Simulation summary

Formula, Case, Method, Remark, Result
2-atom Sb cluster on TiN(111) capped by 1 ML F occupying the N sites of the following layer, "lowest-energy isomer identified, without surface reaction", r2SCAN+rVV10, this method missed its lab check; an idealized termination, binding energy per atom relative to free atoms (positive = bound) 1.55 eV
a 6-atom Nb cluster on α-cristobalite SiO2(101) with 4.9 single silanols per nm², "lowest form found, unreacted with the surface", PBEsol, the same calculation in r2SCAN+rVV10 missed its lab check; rests on an intact structure that is metastable against reacting with the surface; the program warned about an electronic state, binding energy per atom relative to free atoms (positive = bound) 5.06 eV
"Nb_3 on hydroxylated monoclinic HfO2(-111), terminal OH density 2.3 nm⁻², bridging OH density 2.3 nm⁻²", "lowest-energy isomer identified, without surface reaction", rev-vdW-DF2, the same calculation in r2SCAN+rVV10 missed its lab check; may include a change of the surface itself; rests on an intact structure that is metastable against reacting with the surface; the program warned about an electronic state, binding energy per atom relative to free atoms (positive = bound) 4.65 eV
2-atom Sb cluster on the clean buckled-dimer Ge(100)-p(2×2) surface, "lowest-energy isomer identified, without surface reaction", r2SCAN+rVV10, this method missed its lab check, binding energy per atom relative to free atoms (positive = bound) 3.27 eV
a 2-atom Zn cluster on bare InP(110), "lowest form found, unreacted with the surface", HSE06+D3(BJ)//r2SCAN+rVV10, the same calculation in r2SCAN+rVV10 missed its lab check, binding energy per atom relative to free atoms (positive = bound) 0.97 eV
a 3-atom Pd cluster on β-Si3N4(10-10) with 4.5 NH2 and 4.5 NH per nm², "lowest form found, unreacted with the surface", r2SCAN+rVV10, this method missed its lab check; the flat form isn't level, binding energy per atom relative to free atoms (positive = bound) 2.40 eV
In_6 on clean C54 TiSi2(001), "lowest-energy isomer identified, without surface reaction", r2SCAN+rVV10, "this method missed its lab check; the thin slab distorts; the surface is metastable, as it has a lower form", binding energy per atom relative to free atoms (positive = bound) 2.87 eV
Sn_3 cluster on the clean wurtzite ZnO(10-10) surface, "lowest-energy isomer identified, without surface reaction", rev-vdW-DF2, the same calculation in r2SCAN+rVV10 missed its lab check; the program warned about an electronic state, binding energy per atom relative to free atoms (positive = bound) 3.20 eV
Sb_5/1T-PtSe2 (monolayer), "lowest-energy isomer identified, without surface reaction", rev-vdW-DF2, the same calculation in r2SCAN+rVV10 missed its lab check, "binding energy per atom relative to free atoms (positive = bound) 2.49 eV; E_frag (3 + 2 atoms, fragments adsorbed) 1.85 eV"
Fe_6 cluster on monolayer MoTe2, "lowest-energy isomer identified, without surface reaction", HSE06+D3(BJ)//r2SCAN+rVV10, "the same calculation in r2SCAN+rVV10 missed its lab check; a larger cell may hold a lower, longer shape; the flat form isn't level", binding energy per atom relative to free atoms (positive = bound) 2.02 eV
Bi_4 adsorbed on 4H-SiC(0001) precovered with 1 ML of H (one atop each topmost Si), "lowest-energy isomer identified, without surface reaction", PBEsol, the same calculation in r2SCAN+rVV10 missed its lab check, "binding energy per atom relative to free atoms (positive = bound) 2.44 eV; E_frag (2 + 2 atoms, fragments adsorbed) 3.46 eV"
cluster of 5 platinum atoms on the otherwise adsorbate-free (110) face of rutile TiO2, "lowest-energy isomer identified, without surface reaction", rev-vdW-DF2, the same calculation in r2SCAN+rVV10 missed its lab check; the program warned about an electronic state; depends on the slab's thickness, binding energy per atom relative to free atoms (positive = bound) 4.14 eV